Computed values

Crystal  Symmetry  System  expt.  Functional  Calculated band gap [eV]
LaCuAs  #194  -  -  HISS  0.00
Ca2RhCuGa  Imm2  at 2 GPa  -  HISS  0.00
SrCuIrGe2  #119  -  -  HSE06  0.00
H4NiO2Br2  #12  -  -  PBEsol+DMFT  4.48
In2GaAlP4  #25  -  Al0.25Ga0.25In0.5P (alloy, F-43m): band gap 2.25 eV (disordered alloy, at direct-indirect crossover composition)  HSE06  2.10
YBiO4  #15  same cell size and shape as LaBiO4  -  WC  0.63
TaNi  #129  same cell size and shape as TaPd  -  HSE06  0.00
BaAg2InSn  I-4m2  -  -  HSE06  0.00